MACE-MPA-0 (machine-learned potential) gives tetragonal IrIn6 in P4/mmm (under 2 GPa) an average volume per atom of 23.8 Å3/atom. SevenNet-0 (machine-learned potential) predicts that SrBaSi in P42/mmc has a bulk modulus B0 of 24 GPa. DFT (PBEsol) gives hexagonal Ca2Hg2SiGe in P-6m2 an average volume per atom of 23.1 Å3/atom. OFR2 predicts that In4SiGeS2Te4 in Amm2 (at 1.5 GPa) has an electronic density of states near the Fermi level (within about 0.4 eV) of 0.386 states/eV per atom. hybrid DFT (HSE06) gives monoclinic In3Ga2P2Sb3 in C2 (biaxially strained by +1.6% in the (010) plane, cell otherwise fixed) a theoretical smallest direct gap of 0.615 eV. LDA+U predicts that cubic FeWF6 in Fm-3m has a maximum spin magnetic moment on a single atom of 3.905 μB. hybrid DFT (HSE06) gives monoclinic Ca2YN2 in C2/m a theoretical energy band gap of 0.00 eV. DFT (r2SCAN) predicts that orthorhombic Mg3Hf2ZrNi6 in Immm has a mean interatomic distance between hafnium and its 8 nearest neighbouring atoms of 2.668 Å. GAM gives tetragonal AuIn3P2Te2 in P-4m2 an average volume per atom of 31.1 Å3/atom. DFT (PBEsol) gives tetragonal Hf2RuCu in P4/mmm a Debye temperature derived from elastic moduli of 294.9 K. DFT (PBEsol) predicts that orthorhombic PdPtTe2 in Pmmm has a transverse sound velocity vt of the polycrystalline aggregate of 1.138 km/s and a Debye temperature derived from elastic moduli of 129.6 K. rVV10 gives W2Ti2S7Se in P3m1 (+1.5% biaxial strain in the (0001) plane) a minimum optical phonon frequency ω_min at the Γ point (imaginary modes negative) of 12.92 cm^-1.